First-principles data

formula & symmetry & theory & result \\
\hline
Mg4MnBi2Te2 & P3m1 & r2SCAN+rVV10 & stabilization energy of the most stable spin configuration found, collinear or not, relative to the trial's own configuration 10.1 meV per magnetic atom; energy gain of noncollinear order at fixed geometry 8.0 meV per magnetic atom; ∠(S_i, S_j) for the closest spins that are neither parallel nor antiparallel 120 degrees; noncollinear stabilization energy relative to the most stable collinear configuration 7.8 meV per magnetic atom; E(lowest coplanar or collinear) − E(noncoplanar) 0.0 meV per magnetic atom; stabilisation of the most favourable collinear or non-collinear magnetic structure with respect to FM 87 meV per magnetic atom \\
TlFeO3 & P63/mmc & r2SCAN+rVV10 & stabilization energy of the most stable spin configuration found, collinear or not, relative to the trial's own configuration 5.4 meV per magnetic atom; energy gain of noncollinear order at fixed geometry 14.0 meV per magnetic atom; ∠(S_i, S_j) for the closest spins that are neither parallel nor antiparallel 120 degrees; noncollinear stabilization energy relative to the most stable collinear configuration 5.4 meV per magnetic atom; E(lowest coplanar or collinear) − E(noncoplanar) 0.0 meV per magnetic atom; stabilisation of the most favourable collinear or non-collinear magnetic structure with respect to FM 240 meV per magnetic atom \\
Fe3GaN4 & I-42m & r²SCAN & stabilization energy of the most stable spin configuration found, collinear or not, relative to the trial's own configuration 49.1 meV per magnetic atom; energy gain of noncollinear order at fixed geometry 68.9 meV per magnetic atom; ∠(S_i, S_j) for the closest spins that are neither parallel nor antiparallel 119 degrees; noncollinear stabilization energy relative to the most stable collinear configuration 48.8 meV per magnetic atom; E(lowest coplanar or collinear) − E(noncoplanar) 0.0 meV per magnetic atom; magnetisation μ₀M with spins free to rotate 0.00 T \\
YMo16O44 & P1 & r2SCAN+U & stabilization energy of the most stable spin configuration found, collinear or not, relative to the trial's own configuration 0.0 meV per magnetic atom; energy gain of noncollinear order at fixed geometry 0.0 meV per magnetic atom; noncollinear stabilization energy relative to the most stable collinear configuration 0.0 meV per magnetic atom; E(lowest coplanar or collinear) − E(noncoplanar) 0.0 meV per magnetic atom; magnetisation μ₀M with spins free to rotate 0.01 T; net moment per magnetic atom from an unconstrained noncollinear calculation 0.25 Bohr magnetons \\
Li8Mn3Sn4O15 & C2/m & r2SCAN+U & stabilization energy of the most stable spin configuration found, collinear or not, relative to the trial's own configuration 0.0 meV per magnetic atom; energy gain of noncollinear order at fixed geometry 0.0 meV per magnetic atom; noncollinear stabilization energy relative to the most stable collinear configuration 0.0 meV per magnetic atom; E(lowest coplanar or collinear) − E(noncoplanar) 0.0 meV per magnetic atom; stabilisation of the most favourable collinear or non-collinear magnetic structure with respect to FM 22 meV per magnetic atom; magnetisation μ₀M with spins free to rotate 0.00 T \\
Li2MnNb2O5 & R3m & r2SCAN+U & stabilization energy of the most stable spin configuration found, collinear or not, relative to the trial's own configuration 26.8 meV per magnetic atom; energy gain of noncollinear order at fixed geometry 41.0 meV per magnetic atom; ∠(S_i, S_j) for the closest spins that are neither parallel nor antiparallel 120 degrees; noncollinear stabilization energy relative to the most stable collinear configuration 26.8 meV per magnetic atom; E(lowest coplanar or collinear) − E(noncoplanar) 0.0 meV per magnetic atom; stabilisation of the most favourable collinear or non-collinear magnetic structure with respect to FM 318 meV per magnetic atom \\
MnFe2In3O9 & Cmcm & r2SCAN+U & stabilization energy of the most stable spin configuration found, collinear or not, relative to the trial's own configuration 4.4 meV per magnetic atom; energy gain of noncollinear order at fixed geometry 3.0 meV per magnetic atom; ∠(S_i, S_j) for the closest spins that are neither parallel nor antiparallel 103 degrees; noncollinear stabilization energy relative to the most stable collinear configuration 2.3 meV per magnetic atom; E(lowest coplanar or collinear) − E(noncoplanar) 0.0 meV per magnetic atom; stabilisation of the most favourable collinear or non-collinear magnetic structure with respect to FM 181 meV per magnetic atom \\
Mo2TcO8 & C2/m & r2SCAN+U & stabilization energy of the most stable spin configuration found, collinear or not, relative to the trial's own configuration 0.0 meV per magnetic atom; energy gain of noncollinear order at fixed geometry 0.0 meV per magnetic atom; noncollinear stabilization energy relative to the most stable collinear configuration 0.0 meV per magnetic atom; E(lowest coplanar or collinear) − E(noncoplanar) 0.0 meV per magnetic atom; stabilisation of the most favourable collinear or non-collinear magnetic structure with respect to FM 96 meV per magnetic atom; magnetisation μ₀M with spins free to rotate 0.00 T \\
Cu2OsTaO6 & R-3 & r2SCAN+U & stabilization energy of the most stable spin configuration found, collinear or not, relative to the trial's own configuration 0.0 meV per magnetic atom; energy gain of noncollinear order at fixed geometry 0.0 meV per magnetic atom; noncollinear stabilization energy relative to the most stable collinear configuration 0.0 meV per magnetic atom; E(lowest coplanar or collinear) − E(noncoplanar) 0.0 meV per magnetic atom; stabilisation of the most favourable collinear or non-collinear magnetic structure with respect to FM 104 meV per magnetic atom; magnetisation μ₀M with spins free to rotate 0.00 T \\
AgTiF6 & P-1 & r²SCAN & stabilization energy of the most stable spin configuration found, collinear or not, relative to the trial's own configuration 0.0 meV per magnetic atom; energy gain of noncollinear order at fixed geometry 0.0 meV per magnetic atom; noncollinear stabilization energy relative to the most stable collinear configuration 0.0 meV per magnetic atom; E(lowest coplanar or collinear) − E(noncoplanar) 0.0 meV per magnetic atom; stabilisation of the most favourable collinear or non-collinear magnetic structure with respect to FM 5 meV per magnetic atom; magnetisation μ₀M with spins free to rotate 0.00 T \\
Sr3CaAl2Ru2O12 & P42/nnm & r²SCAN & stabilization energy of the most stable spin configuration found, collinear or not, relative to the trial's own configuration 15.7 meV per magnetic atom; energy gain of noncollinear order at fixed geometry 0.0 meV per magnetic atom; noncollinear stabilization energy relative to the most stable collinear configuration 0.0 meV per magnetic atom; E(lowest coplanar or collinear) − E(noncoplanar) 0.0 meV per magnetic atom; stabilisation of the most favourable collinear or non-collinear magnetic structure with respect to FM 93 meV per magnetic atom; magnetisation μ₀M with spins free to rotate 0.00 T \\
CuMoO2 & R-3m & r2SCAN+U & stabilization energy of the most stable spin configuration found, collinear or not, relative to the trial's own configuration 0.0 meV per magnetic atom; energy gain of noncollinear order at fixed geometry 5.1 meV per magnetic atom; noncollinear stabilization energy relative to the most stable collinear configuration 0.0 meV per magnetic atom; E(lowest coplanar or collinear) − E(noncoplanar) 0.0 meV per magnetic atom; stabilisation of the most favourable collinear or non-collinear magnetic structure with respect to FM 38 meV per magnetic atom; magnetisation μ₀M with spins free to rotate 0.00 T \\
hexagonal FeScO3 & - & r2SCAN+U & stabilization energy of the most stable spin configuration found, collinear or not, relative to the trial's own configuration 13.6 meV per magnetic atom; energy gain of noncollinear order at fixed geometry 17.7 meV per magnetic atom; ∠(S_i, S_j) for the closest spins that are neither parallel nor antiparallel 120 degrees; noncollinear stabilization energy relative to the most stable collinear configuration 13.6 meV per magnetic atom; E(lowest coplanar or collinear) − E(noncoplanar) 0.0 meV per magnetic atom; stabilisation of the most favourable collinear or non-collinear magnetic structure with respect to FM 192 meV per magnetic atom \\
Th2Mo2O7 & Fd-3m & r2SCAN+U & stabilization energy of the most stable spin configuration found, collinear or not, relative to the trial's own configuration 0.0 meV per magnetic atom; energy gain of noncollinear order at fixed geometry 0.0 meV per magnetic atom; noncollinear stabilization energy relative to the most stable collinear configuration 0.0 meV per magnetic atom; E(lowest coplanar or collinear) − E(noncoplanar) 0.0 meV per magnetic atom; stabilisation of the most favourable collinear or non-collinear magnetic structure with respect to FM 19 meV per magnetic atom; magnetisation μ₀M with spins free to rotate 0.00 T \\
Bi6IrO12 & R-3 & r²SCAN & stabilization energy of the most stable spin configuration found, collinear or not, relative to the trial's own configuration 0.0 meV per magnetic atom; energy gain of noncollinear order at fixed geometry 0.0 meV per magnetic atom; noncollinear stabilization energy relative to the most stable collinear configuration 0.0 meV per magnetic atom; E(lowest coplanar or collinear) − E(noncoplanar) 0.0 meV per magnetic atom; stabilisation of the most favourable collinear or non-collinear magnetic structure with respect to FM 83 meV per magnetic atom; magnetisation μ₀M with spins free to rotate 0.00 T \\
TlFeO2 & P21 & r2SCAN+U & stabilization energy of the most stable spin configuration found, collinear or not, relative to the trial's own configuration 17.6 meV per magnetic atom; energy gain of noncollinear order at fixed geometry 14.0 meV per magnetic atom; ∠(S_i, S_j) for the closest spins that are neither parallel nor antiparallel 134 degrees; noncollinear stabilization energy relative to the most stable collinear configuration 17.6 meV per magnetic atom; E(lowest coplanar or collinear) − E(noncoplanar) 0.0 meV per magnetic atom; stabilisation of the most favourable collinear or non-collinear magnetic structure with respect to FM 291 meV per magnetic atom \\
Ba2Ti5ReO14 & R-3m & r2SCAN+U & stabilization energy of the most stable spin configuration found, collinear or not, relative to the trial's own configuration 18.1 meV per magnetic atom; energy gain of noncollinear order at fixed geometry 10.9 meV per magnetic atom; ∠(S_i, S_j) for the closest spins that are neither parallel nor antiparallel 120 degrees; noncollinear stabilization energy relative to the most stable collinear configuration 10.9 meV per magnetic atom; E(lowest coplanar or collinear) − E(noncoplanar) 0.0 meV per magnetic atom; stabilisation of the most favourable collinear or non-collinear magnetic structure with respect to FM 160 meV per magnetic atom \\
MnOs2O6 & P-31m & r2SCAN+U & stabilization energy of the most stable spin configuration found, collinear or not, relative to the trial's own configuration 11.0 meV per magnetic atom; energy gain of noncollinear order at fixed geometry 8.9 meV per magnetic atom; ∠(S_i, S_j) for the closest spins that are neither parallel nor antiparallel 95 degrees; noncollinear stabilization energy relative to the most stable collinear configuration 11.0 meV per magnetic atom; E(lowest coplanar or collinear) − E(noncoplanar) 0.0 meV per magnetic atom; stabilisation of the most favourable collinear or non-collinear magnetic structure with respect to FM 214 meV per magnetic atom \\
MgW2O6 & Pmn21 & r2SCAN+U & stabilization energy of the most stable spin configuration found, collinear or not, relative to the trial's own configuration 0.0 meV per magnetic atom; energy gain of noncollinear order at fixed geometry 0.0 meV per magnetic atom; noncollinear stabilization energy relative to the most stable collinear configuration 0.0 meV per magnetic atom; E(lowest coplanar or collinear) − E(noncoplanar) 0.0 meV per magnetic atom; magnetisation μ₀M with spins free to rotate 0.00 T; net moment per magnetic atom from an unconstrained noncollinear calculation 0.00 Bohr magnetons \\
CuFeIn2O5 & P-6m2 & r2SCAN+U & stabilization energy of the most stable spin configuration found, collinear or not, relative to the trial's own configuration 13.2 meV per magnetic atom; energy gain of noncollinear order at fixed geometry 17.4 meV per magnetic atom; ∠(S_i, S_j) for the closest spins that are neither parallel nor antiparallel 120 degrees; noncollinear stabilization energy relative to the most stable collinear configuration 13.2 meV per magnetic atom; E(lowest coplanar or collinear) − E(noncoplanar) 0.0 meV per magnetic atom; stabilisation of the most favourable collinear or non-collinear magnetic structure with respect to FM 207 meV per magnetic atom \\
post-perovskite ferric oxide & Cmcm & r2SCAN+U & stabilization energy of the most stable spin configuration found, collinear or not, relative to the trial's own configuration 0.0 meV per magnetic atom; energy gain of noncollinear order at fixed geometry 0.0 meV per magnetic atom; noncollinear stabilization energy relative to the most stable collinear configuration 0.0 meV per magnetic atom; E(lowest coplanar or collinear) − E(noncoplanar) 0.0 meV per magnetic atom; stabilisation of the most favourable collinear or non-collinear magnetic structure with respect to FM 174 meV per magnetic atom; magnetisation μ₀M with spins free to rotate 0.00 T \\
Cu3ScO6 & Cmmm & r2SCAN+U & stabilization energy of the most stable spin configuration found, collinear or not, relative to the trial's own configuration 0.0 meV per magnetic atom; energy gain of noncollinear order at fixed geometry 0.0 meV per magnetic atom; noncollinear stabilization energy relative to the most stable collinear configuration 0.0 meV per magnetic atom; E(lowest coplanar or collinear) − E(noncoplanar) 0.0 meV per magnetic atom; stabilisation of the most favourable collinear or non-collinear magnetic structure with respect to FM 46 meV per magnetic atom; magnetisation μ₀M with spins free to rotate 0.00 T \\
Nb2V4O9 & Cc & r²SCAN & stabilization energy of the most stable spin configuration found, collinear or not, relative to the trial's own configuration 12.0 meV per magnetic atom; energy gain of noncollinear order at fixed geometry 6.1 meV per magnetic atom; ∠(S_i, S_j) for the closest spins that are neither parallel nor antiparallel 167 degrees; noncollinear stabilization energy relative to the most stable collinear configuration 12.0 meV per magnetic atom; E(lowest coplanar or collinear) − E(noncoplanar) 0.0 meV per magnetic atom; stabilisation of the most favourable collinear or non-collinear magnetic structure with respect to FM 246 meV per magnetic atom \\
Fe5O7 & Cm & r2SCAN+U & stabilization energy of the most stable spin configuration found, collinear or not, relative to the trial's own configuration 0.0 meV per magnetic atom; energy gain of noncollinear order at fixed geometry 0.0 meV per magnetic atom; noncollinear stabilization energy relative to the most stable collinear configuration 0.0 meV per magnetic atom; E(lowest coplanar or collinear) − E(noncoplanar) 0.0 meV per magnetic atom; stabilisation of the most favourable collinear or non-collinear magnetic structure with respect to FM 116 meV per magnetic atom; magnetisation μ₀M with spins free to rotate 0.40 T \\
Li2CuFeRh4O9 & R3m & r2SCAN+U & stabilization energy of the most stable spin configuration found, collinear or not, relative to the trial's own configuration 21.3 meV per magnetic atom; energy gain of noncollinear order at fixed geometry 25.8 meV per magnetic atom; ∠(S_i, S_j) for the closest spins that are neither parallel nor antiparallel 120 degrees; noncollinear stabilization energy relative to the most stable collinear configuration 21.3 meV per magnetic atom; E(lowest coplanar or collinear) − E(noncoplanar) 0.0 meV per magnetic atom; magnetisation μ₀M with spins free to rotate 0.00 T \\
Mg3MnFe4Mo4O16 & Cm & r2SCAN+U & stabilization energy of the most stable spin configuration found, collinear or not, relative to the trial's own configuration 3.4 meV per magnetic atom; energy gain of noncollinear order at fixed geometry 4.1 meV per magnetic atom; ∠(S_i, S_j) for the closest spins that are neither parallel nor antiparallel 70 degrees; noncollinear stabilization energy relative to the most stable collinear configuration 3.4 meV per magnetic atom; E(lowest coplanar or collinear) − E(noncoplanar) 0.0 meV per magnetic atom; stabilisation of the most favourable collinear or non-collinear magnetic structure with respect to FM 203 meV per magnetic atom \\
Mn2(CN2)S2 & C2/m & r2SCAN+rVV10 & stabilization energy of the most stable spin configuration found, collinear or not, relative to the trial's own configuration 0.0 meV per magnetic atom; energy gain of noncollinear order at fixed geometry 0.0 meV per magnetic atom; noncollinear stabilization energy relative to the most stable collinear configuration 0.0 meV per magnetic atom; E(lowest coplanar or collinear) − E(noncoplanar) 0.0 meV per magnetic atom; stabilisation of the most favourable collinear or non-collinear magnetic structure with respect to FM 85 meV per magnetic atom; magnetisation μ₀M with spins free to rotate 0.00 T \\
Cu3MnGa2Rh2O9 & P-6m2 & r2SCAN+U & stabilization energy of the most stable spin configuration found, collinear or not, relative to the trial's own configuration 15.7 meV per magnetic atom; energy gain of noncollinear order at fixed geometry 25.1 meV per magnetic atom; ∠(S_i, S_j) for the closest spins that are neither parallel nor antiparallel 120 degrees; noncollinear stabilization energy relative to the most stable collinear configuration 15.7 meV per magnetic atom; E(lowest coplanar or collinear) − E(noncoplanar) 0.0 meV per magnetic atom; magnetisation μ₀M with spins free to rotate 0.00 T \\
Fe11O12 & P-1 & r2SCAN+U & stabilization energy of the most stable spin configuration found, collinear or not, relative to the trial's own configuration 0.0 meV per magnetic atom; energy gain of noncollinear order at fixed geometry 0.0 meV per magnetic atom; noncollinear stabilization energy relative to the most stable collinear configuration 0.0 meV per magnetic atom; E(lowest coplanar or collinear) − E(noncoplanar) 0.0 meV per magnetic atom; stabilisation of the most favourable collinear or non-collinear magnetic structure with respect to FM 52 meV per magnetic atom; magnetisation μ₀M with spins free to rotate 0.00 T \\
Cs2Ag4CdFe6F26 & C2/m & r²SCAN & stabilization energy of the most stable spin configuration found, collinear or not, relative to the trial's own configuration 11.0 meV per magnetic atom; energy gain of noncollinear order at fixed geometry 10.1 meV per magnetic atom; noncollinear stabilization energy relative to the most stable collinear configuration 11.0 meV per magnetic atom; E(lowest coplanar or collinear) − E(noncoplanar) 0.0 meV per magnetic atom; stabilisation of the most favourable collinear or non-collinear magnetic structure with respect to FM 89 meV per magnetic atom \\
CuFeRh2O5 & Cmc21 & r2SCAN+U & stabilization energy of the most stable spin configuration found, collinear or not, relative to the trial's own configuration 6.2 meV per magnetic atom; energy gain of noncollinear order at fixed geometry 2.0 meV per magnetic atom; noncollinear stabilization energy relative to the most stable collinear configuration 6.2 meV per magnetic atom; stabilisation of the most favourable collinear or non-collinear magnetic structure with respect to FM 169 meV per magnetic atom \\
iron oxybromide (FeOBr) & Pca21 & r2SCAN+U+rVV10 & stabilization energy of the most stable spin configuration found, collinear or not, relative to the trial's own configuration 8.7 meV per magnetic atom; energy gain of noncollinear order at fixed geometry 6.3 meV per magnetic atom; ∠(S_i, S_j) for the closest spins that are neither parallel nor antiparallel 100 degrees; noncollinear stabilization energy relative to the most stable collinear configuration 8.7 meV per magnetic atom; E(lowest coplanar or collinear) − E(noncoplanar) 0.0 meV per magnetic atom; stabilisation of the most favourable collinear or non-collinear magnetic structure with respect to FM 206 meV per magnetic atom \\